scalar-relativistic MP2 gives the O + S system (two neutral atoms in free space) (b = 0 trajectory on the lowest electronic state found, as a function of relative translational energy) (remark: not checked against measurements) a distance of closest approach r0 at E = 1000 eV of 0.330 angstrom and a distance of closest approach r0 at E = 3000 eV of 0.1997 angstrom. HSE06//r²SCAN+rVV10 predicts that the removal of one surface atom as ZnCl2(g) on Cl-exchanged hydroxylated wurtzite ZnO(0001) (initially 5.6 bridging OH per nm², 3.7 OH per nm² converted to Cl) (surface unit cell of 1.08 nm²) (remark: not checked against measurements; an upper bound; the polar slab has an unscreened field) has a lowest removal energy found among the sites, with any ligands supplied by the surface of 3.19 eV. r2SCAN meta-GGA predicts that Ru diffusion by exchange with a vacancy in TiSi2 [Fddd, #70] (Ti-site substitutional–vacancy pair, vacancy also on the Ti site, a shortest and c longest axis) has a Bader charge on Ru in the most stable configuration of -0.71 e, a μ(Ru) in the lowest-energy state of 0.0 μ_B, a defect-induced volume change upon relaxation, lowest-energy state of -9.6 Å³, a minimum Ru-Si distance in the ground state of 2.50 angstrom and a minimum Ru-Ti distance in the ground state of 3.19 angstrom. optB88-vdW//rev-vdW-DF2 predicts that SiClF3(ads) → SiClF2(ads) + F(ads) on Si-terminated tetragonal WSi2(112) (remark: the same calculation in rev-vdW-DF2 missed its lab check) has an energy barrier for the surface reaction from the adsorbed initial state of 0.72 eV and an ETS − E(gas-phase reactant) of 0.36 eV. RPBE predicts that Cu2Al3 [P-3m1, #164] (remark: not checked against measurements) has a λ of 0.289, a λtr (∥ a) of 0.300, a λtr along the c axis of 0.305 and a logarithmic mean phonon energy, ω_log of 17.4 meV. r2SCAN meta-GGA gives a random zinc-blende Ga0.75Al0.25As alloy a lattice parameter (a) of 5.672 angstrom, a mean d(Al-As) of 2.456 angstrom and a mean d(As-Ga) of 2.456 angstrom. transition-state theory with Eckart tunneling on r²SCAN-D4//ωB97X-D3(BJ) predicts that the exchange reaction Ti(CH3)Cl3(g) + Si2H6(g) → TiH(CH3)Cl2(g) + SiH3SiH2Cl(g) (remark: not checked against measurements) has a base-10 logarithm of the limiting high-pressure rate constant k∞ in cm³ molecule⁻¹ s⁻¹ at 100 °C of -30.3, a base-10 logarithm of the limiting high-pressure rate constant k∞ in cm³ molecule⁻¹ s⁻¹ at 200 °C of -27.0, a base-10 logarithm of the limiting high-pressure rate constant k∞ in cm³ molecule⁻¹ s⁻¹ at 300 °C of -24.8 and a base-10 logarithm of the limiting high-pressure rate constant k∞ in cm³ molecule⁻¹ s⁻¹ at 400 °C of -23.3. B3LYP-D4/C-PCM gives the fourth transition state in the aqueous cleavage of the Si-O bond of Si(NH2)(OH)2-OSiH3 (a cluster model of silicon oxynitride) by water (helped by H3PO4) (3 further explicit waters, etchant at 1 mol/L, associative path; at this point: Si-O breaks) a length of the Si–O bond to the leaving group of 2.321 angstrom and a magnitude of the imaginary wavenumber of 162 1/cm. B2GP-PLYP-D3(BJ)//ωB97X-D3(BJ) gives the process MgClBr(g) + e⁻ → MgCl(g) + Br⁺(g) + 2e⁻ (remark: not checked against measurements) an Eth (thermochemical, 0 K) of 15.72 eV. RPBE on rescaled r²SCAN geometries gives an isolated [100] wire in vacuum, 0.75 nm in diameter, of Mo [Im-3m, #229] (9 atoms/cell) (remark: this method missed its lab check on elements' work functions) a Φ of 3.84 eV. transition-state theory on HSE06-D3(BJ)//r²SCAN+rVV10 predicts that the reaction Ru(tmm)(CO)3 → Ru(tmm)(CO)2* + CO (Ru(tmm)(CO)3 = tricarbonyl(trimethylenemethane)ruthenium) at a full inhibitor layer of trimethoxy(propyl)silane (bound by Si(nPr)(OMe)3 + H* → SiC5H13O2* + CH4O; 2.8 per nm²) on non-crystalline SiO2 with 4.1 surface OH groups per square nanometer (1.45 nm² slab cell, gas phase at 10 Pa) (remark: not checked against measurements; a structure isn't fully relaxed; from a constrained structure, not a true saddle; one patch of a glass that a learned potential made; the final products' energy is unknown; the slab has a lower form; with estimated vibrations) has a log10 of the net rate per site in s⁻¹ at 150 °C, for this reaction in the absence of competing ones of -77.8, a log10 of the net rate per site in s⁻¹ at 250 °C, for this reaction in the absence of competing ones of -63.3 and a log10 of the net rate per site in s⁻¹ at 350 °C, for this reaction in the absence of competing ones of -53.4. r2SCAN meta-GGA gives B-doped Σ7 (321)[-111] symmetric tilt grain boundary in bcc W (most stable site, solute coverage of 1 atom per 0.94 nm²) a r_min(B–W) measured from the solute of 2.15 angstrom, a Q_Bader(B solute) of -1.07 e and a volume of the Voronoi polyhedron around the B solute of 12.1 Å³.